First-principles data

Crystal; Symmetry; Case; Theory; Average DOS within approximately ±0.4 eV of the Fermi level [states/eV per atom]
HfTi4N5; R-3m, no. 166; V_{N}^{0} defect (site 2 of 3), 40-site supercell; GGA-PBEsol; 0.394